ZnInAlS4 (space group R3m), (11-20) surface, 9.9 Å film by PET-MAD-S 1.6 (machine-learned potential) -> surface energy σ 0.47 J/m²
Ge3Si11 (space group R3m) by DFT (PBEsol) -> unit-cell edge length a 3.882 Å, lattice constant c 66.52 Å
Hf6C5 (space group C2/m), (110) surface, 14.0 Å film by DFT (r2SCAN) -> density of states within about 0.2 eV of the Fermi energy 0.336 states/eV per atom
Zr2CS MAX phase (space group P63/mmc), Se substituting for S, 1 in 8 by DFT (PBEsol) -> density of states within about 0.4 eV of the Fermi energy 0.225 states/eV per atom